- CH3C(C)CHC(CH)CH3* → CH3C(C)CHC(C)CH3* + H* on Ru(0001): RPBE//rev-vdW-DF2 (remark: not checked against measurements) reaction energy (each species adsorbed separately) -0.40 eV
- the reaction HCOOH* → CHOH* + O* on Mo(110) precovered with 5.3 Br per nm², 1.12 nm² cell: r2SCAN+rVV10//rev-vdW-DF2 (remark: not checked against measurements; the layer rearranges into a higher form than its reference, and a lower one may exist; an adsorbed state may be short-lived) reaction energy (each species adsorbed separately) -0.92 eV